DFT results

crystal; system; functional; Hf-O Wiberg bond order (forming bond)
first transition state in the aqueous cleavage of the Hf-O bond of HfF3-OSi(OH)3 (a cluster model of a silicate of Hf) by H2O2 (keeping its O-O bond); "3 further explicit waters, etchant at 1 mol/L, a path on which the metal first binds the new group; at this point: Hf-O forms"; ωB97M-V/SMD//B3LYP-D4; 0.09